Mn (space group Fm-3m), at 10 GPa; HSE06 (remark: doubtful: it includes the strain energy of another functional's geometry); enthalpy with the P63/mmc phase taken as zero: -37.37 meV/atom